Computed values

formula & space group & case & theory & average outward displacement of the defect's nearest neighbors [angstrom] & maximum atomic displacement in the host lattice [angstrom] \\
\hline
monoclinic In5NAs4 & Cm & neutral V_{As} (site 4 of 4), 30 atoms per supercell & DFT-r2SCAN & -0.200 & 0.406 \\
tetragonal ordered Mg0.5Zn0.5O & P-4m2 & neutral V_{O}, 32 atoms per supercell & DFT-PBEsol & -0.101 & 0.245 \\
half-Heusler ZrCoSb & F-43m & neutral Sb_{Co}, 24 atoms per supercell & DFT-PBEsol & 0.236 & 0.266 \\
monoclinic Zn4SSeTe2 & Cm & neutral Te_{S}, 32 atoms per supercell & DFT-PBE & 0.226 & 0.240 \\
tetragonal Zr4CuHg & P4/mmm & neutral Zr_{Hg}, 24 atoms per supercell & DFT-PBE & -0.004 & 0.045 \\
FeCoNi6 & P4/mmm & neutral Co-on-Ni antisite (next to 4 Fe and 8 Ni), 32-atom cell & DFT-PBEsol & -0.004 & 0.012 \\
Zn2GaAl3O8 & R-3m & neutral O vacancy (next to 2 Al, 1 Ga and 1 Zn), 28-atom cell & DFT-PBEsol & -0.095 & 0.368 \\
trigonal Si6GeC5 & P31m & neutral C_{Si} (site 1 of 3), 36 atoms per supercell & DFT-PBE & -0.228 & 0.228 \\
trigonal MoSSe & P3m1 & neutral V_{Se} (site 3 of 4), 36 atoms per supercell & PBE+D3(BJ) & -0.033 & 0.035 \\
trigonal Hf3TaSe7Te & P3m1 & neutral V_{Se} (site 2 of 7), 36 atoms per supercell & PBE+D3(BJ) & 0.403 & 0.441 \\
Cd2ZnS2Se & I-4m2 & neutral Cd vacancy, 30-atom cell & DFT-r2SCAN & -0.411 & 0.832 \\
tetragonal Zr2GeSiO8 & I-4 & neutral Ge_{Zr} (site 2 of 2), 24 atoms per supercell & DFT-PBE & -0.033 & 0.100 \\
Mg2ZnO3 & P-3m1 & neutral O vacancy (next to 6 Mg), under +1.2% of biaxial strain in the (0001) plane ({111} on the underlying cubic axes), 24-atom cell & DFT (LDA) & 0.016 & 0.016 \\
monoclinic ordered Sc0.6Al0.4N & C2/m & neutral Al_{Sc} (site 1 of 2), 30 atoms per supercell & DFT-PBEsol & -0.071 & 0.088 \\
rhombohedral AgAlTe2 & R-3m & neutral Te_{Ag}, 28 atoms per supercell & DFT-PBEsol & 0.089 & 0.113 \\
orthorhombic Sc2InN3 & Immm & neutral Sc_{In}, 30 atoms per supercell & DFT-PBE & -0.062 & 0.084 \\
tetragonal GeSi2N4 & I-42d & neutral V_{Si}, 28 atoms per supercell & DFT-PBE & 0.110 & 0.159 \\
BaTiO3 & Pm & neutral O vacancy (next to 2 Ti), 30-atom cell & DFT-PBEsol & 0.148 & 0.167 \\
orthorhombic ordered Mg0.5Zn0.5F2 & Cmmm & neutral Zn_{Mg}, 24 atoms per supercell & DFT (LDA) & 0.035 & 0.058 \\
orthorhombic TaNb5N6 & Pmm2 & neutral Ta_{Nb} (site 1 of 3), 24 atoms per supercell & DFT-PBE & -0.009 & 0.010 \\
monoclinic SnPb5S4Se2 & P2/m & neutral V_{Se} (site 1 of 2), 24 atoms per supercell & DFT-r2SCAN & -0.100 & 0.134 \\
NiCo2S4 & I41/amd & neutral S-on-Co antisite, 28-atom cell & DFT-PBEsol & 0.080 & 0.085 \\
rhombohedral ordered ZnS0.5Se0.5 & R3m & neutral V_{Zn} (next to 3 S and 1 Se), 28 atoms per supercell & DFT-r2SCAN & -0.022 & 0.120 \\
tetragonal Cu2TlTe2 & I4/mmm & neutral Tl_{Cu}, 25 atoms per supercell & DFT-r2SCAN & 0.196 & 0.281 \\